Simulation summary

monoclinic O9S2W (P2_1/c) was studied in r²SCAN+rVV10, where its linear pressure coefficient of E_g equals 25.0 meV/GPa, its calculated hydrostatic deformation potential of the gap (dE_g/dlnV) equals -0.42 eV, its calculated volume deformation potential of the minimum direct band gap equals -0.40 eV and its inverse volume compressibility equals 17.0 GPa.

Within r²SCAN, cubic LuN (Fm-3m) is found to have a Bader partial charge averaged over Lu sites of 1.94 e and a Bader partial charge averaged over N sites of -1.94 e.

Within r²SCAN, orthorhombic IrPSe (Pmn2_1) is found to have an electron occupation of the 5d subshell per iridium atom of 7.9, a mean energy of the filled iridium 5d states measured from the valence band edge of -3.35 eV, an electron occupation of the 3p subshell per phosphorus atom of 3.3, a mean energy of the filled phosphorus 3p states measured from the valence band edge of -4.42 eV, an electron occupation of the 4p subshell per selenium atom of 4.3 and a mean energy of the filled selenium 4p states measured from the valence band edge of -4.52 eV.

Within HSE06, ScPTe (Pmm2) is found to have a calculated fundamental gap including spin–orbit effects of 0.00 eV.

tetragonal Pt5Ru (P4/mmm) was studied in r²SCAN, where its ε_1 at 633 nm equals -26 and its imaginary part of the dielectric function at 633 nm equals 25.

orthorhombic AgAuCaZn2 (Imm2) was studied in r²SCAN, where its interband contribution to ε_2 at 3 eV equals 3.7 and its interband contribution to ε_2 at 5 eV equals 4.3.

rhombohedral HoO2Rb (R-3m) was studied in r²SCAN, where its valence-band separation E_v1 − E_v2 equals 0.00 eV.

orthorhombic Cl2SiSr3 (Immm) was studied in r²SCAN+rVV10, where its E_hull equals 32 meV atom⁻¹, its atomisation energy per atom equals 3.89 eV/atom and its theoretical density equals 3.27 g/cc.

Within r²SCAN+rVV10, Ca2Pb3SnTe6 (C2/m) is found to have a Bader partial charge averaged over Ca sites of 1.46 e, a Bader partial charge averaged over Pb sites of 0.80 e, a Bader partial charge averaged over Sn sites of 0.74 e and a Bader partial charge averaged over Te sites of -1.01 e.

Within r²SCAN+rVV10, RbCdSbS3 (P21/m) is found to have an electric field gradient (EFG) V_zz at antimony nuclei of -23.9 ×10²¹ V/m², an EFG asymmetry parameter η at the Sb site of 0.05, a magnitude of e²qQ/h at the Sb site of 314 MHz and a highest ν_NQR(Sb) of 94.1 MHz.

hexagonal Co3Hf2Si (P6_3/mmc) was studied in r²SCAN, where its closest Co–Si contact distance equals 2.37 Å and its closest Hf–Co contact distance equals 2.73 Å.

Within r²SCAN+rVV10, tetragonal AsBiGa2 (P-4m2) is found to have a volume-normalized absorption cross section of a small nanosphere in water (400–700 nm) of 8.4 μm²/μm³ and a volume-normalized absorption cross section of a small nanosphere in water (700–1350 nm) of 2.9 μm²/μm³.

Within r²SCAN+rVV10, orthorhombic CuScSnTe3 (Pnma) is found to have a density-of-states mass of conduction electrons of 1.5 mₑ, a conduction-band effective DOS at 300 K of 4.8e+19 cm^-3, a CB1–CB2 separation of 0.00 eV, a hole effective mass of 0.50 mₑ, a valence-band density-of-states effective mass of 0.67 mₑ and a N_V (300 K) of 1.4e+19 cm^-3.

Within r²SCAN, orthorhombic Al2EuLaO6 (Imm2) is found to have an on-site magnetic moment m_Eu of 6.05 Bohr magnetons.

Within r²SCAN, ZrAl5 (Cmmm) is found to have an interband contribution to ε_2 at 3 eV of 22 and an interband contribution to ε_2 at 5 eV of 9.2.

Within r²SCAN+rVV10, orthorhombic ClCs3O (Pnma) is found to have a valence-band separation E_v1 − E_v2 of 0.00 eV.

Within r²SCAN shifted to the HSE06 gap, orthorhombic CsLiO3Ti (Cmcm) is found to have an index of refraction along a at a wavelength of 589 nm of 1.77, a refractive index for 589 nm light polarised parallel to the b-axis of 1.86 and a refractive index at 589 nm for light polarized along c of 1.83.

hexagonal Bi2GaY6 (P-62m) was studied in r²SCAN+rVV10, where its magnitude of e²qQ/h at the Bi site equals 6.38 MHz and its highest ν_NQR(Bi) equals 1.06 MHz.

orthorhombic Mo7Ta (Pmmm) was studied in r²SCAN, where its average volume per atom equals 15.9 Å³ per atom.

Ba2PtAg2 (C2/m) was studied in r²SCAN, where its minimum Ag–Ag interatomic distance equals 2.73 Å, its closest Pt–Ag contact distance equals 2.76 Å and its closest Ba–Pt contact distance equals 3.23 Å.

Within GW (G₀W₀@r²SCAN), monoclinic P6Pt4Sr (C2/c) is found to have a calculated smallest valence-to-conduction band separation at the same k-point of 0.90 eV, a QP weight at the VBM of 0.78, a CBM quasiparticle weight Z of 0.79, a calculated fundamental gap including spin–orbit effects of 0.77 eV and a calculated minimum direct band gap with spin-orbit coupling of 0.92 eV.

Within r²SCAN, ScSe (P63/mmc) is found to have a L* (CIELAB colour) of 66, a colour parameter a* of 8, a CIE b* of 41 and a chroma in the CIE L*a*b* colour space of 42.

Within r²SCAN, orthorhombic CoSn2Y (Cmcm) is found to have a Bader partial charge averaged over Y sites of 1.59 e, a Bader partial charge averaged over Co sites of -0.65 e and a Bader partial charge averaged over Sn sites of -0.47 e.

Within r²SCAN, rhombohedral CHf2Zn (R-3m) is found to have an average QTAIM atomic volume of Hf of 13.9 Å³, an average QTAIM atomic volume of Zn of 22.4 Å³ and an average QTAIM atomic volume of C of 13.7 Å³.

orthorhombic AlMo5V6 (Immm) was studied in r²SCAN, where its ε_1 at 633 nm equals -4.7 and its imaginary part of the dielectric function at 633 nm equals 30.

tetragonal AgHoS2 (P4_32_12) was studied in r²SCAN, where its electron occupation of the 4d subshell per silver atom equals 9.8, its mean energy of the filled silver 4d states measured from the valence band edge equals -3.56 eV, its electron occupation of the 5d subshell per holmium atom equals 1.8, its electron occupation of the 3p subshell per sulfur atom equals 4.8 and its mean energy of the filled sulfur 3p states measured from the valence band edge equals -3.06 eV.

trigonal CoIMgO6 (P312) was studied in r²SCAN shifted to the HSE06 gap, where its refractive index at 589 nm (E ⊥ c) equals 2.12 and its refractive index at 589 nm for light polarized along c equals 1.91.

monoclinic La2N6PuSr3 (C2/m) was studied in r²SCAN, where its magnetization equals 0.11 T.

Within r²SCAN, hexagonal AsBiK2Rb4 (P-6m2) is found to have a r2SCAN-calculated gap in the absence of spin-orbit effects of 0.31 eV.

Within r²SCAN shifted to the HSE06 gap, CaWN3 (C2/m) is found to have a calculated optical absorption onset relative to E_g of 0.10 eV, a direct-transition absorption onset at α = 10 × 10⁴ cm⁻¹ of 2.58 eV, a direct absorption coefficient at 589 nm of 0.00 per μm and an ideal solar conversion efficiency of a 0.5 micron thick PV cell without phonon-assisted absorption of 12.8 %.

MgMnV5O12 (P1) was studied in r²SCAN+U, where its elastic constant C45 equals -7.0 GPa, its elastic constant C46 equals -8.0 GPa and its elastic constant C56 equals 0.6 GPa.

Within r²SCAN, spinel Al5CuS8 is found to have a K_0 of 98 GPa.